{"formula": "Si: the Si(001) surface with 1 Cl, 1 F and 2 H added, structure d94a53", "xc": "PBEsol", "energy from the start [eV]": -2.53}